DFT results

formula, symmetry, system, method, remark, result
cubic Co₂HgTi, "Fm-3m, no. 225", -, DFT-PBEsol, doubtful, density of states within about 0.2 eV of the Fermi level 0.379 states/eV per atom
rhombohedral ordered Nb₀.₅Ta₀.₅Al₅, "R-3, no. 148", -, DFT (r2SCAN), -, volume 16.0 Å³ per atom
orthorhombic Mo₂PtRh, "Pmm2, no. 25", biaxially strained by +1.6% in the (100) plane, DFT (LDA), -, density of states within about 0.2 eV of the Fermi level 0.913 states/eV per atom
orthorhombic S₄Zr₃, "Cmmm, no. 65", "+3% equibiaxial strain in (100), other strain components zero", GFN1-xTB (tight binding), -, "density of states within about 0.2 eV of the Fermi level 3.951 states/eV per atom; energy relative to the unstrained cell 18.51 meV/atom; mean in-plane stress, positive in tension 3.309 GPa"
tetragonal zirconium oxide, -, "+3.6% equibiaxial strain in (001), other strain components zero", rigid-ion Morse (force field), doubtful, lowest optical phonon at the zone centre (negative if imaginary) 340.0 cm⁻¹
trigonal GeSi₅, "P3m1, no. 156", -, MACE-MPA-0 (machine-learned potential), -, volume 20.9 Å³ per atom
GeS (germanium(II) sulfide), -, isolated sheet, DFT-PBE, doubtful: it relaxed to a cell whose proportions differ from the given one's by over 8%; without LO-TO splitting, highest zone-center phonon 335 cm⁻¹
tetragonal Ca₂O₆TaZr, "P4/mmm, no. 123", -, AM05, -, volume 13.2 Å³ per atom
orthorhombic barium difluoride, -, -, DFT (LDA), -, electron effective mass 0.45 electron masses
rhombohedral GaN₅Sc₂Y₂, "R3m, no. 160", biaxially strained by -1% in the (0001) plane, DFT-PBEsol, -, "hole mass (harmonic mean over directions) 0.603 m_e; energy relative to the unstrained cell 3.409 meV/atom; mean in-plane stress, positive in tension -4.417 GPa"
MgSnAs2, R3m, "+1.5% uniaxial strain along [11-20], other dimensions held", DFT-PBEsol, -, calculated band gap 0.00 eV
rhombohedral AlInO₃, "R32, no. 155", -, DFT-PBEsol, -, lattice constant a 5.192 Å; lattice constant c 13.61 Å; density 5.952 g/cm³; mean distance to the nearest neighbour 1.973 Å; shortest distance from O to its first shell of neighbours 1.925 Å; longest distance from O to its first shell of neighbours 2.078 Å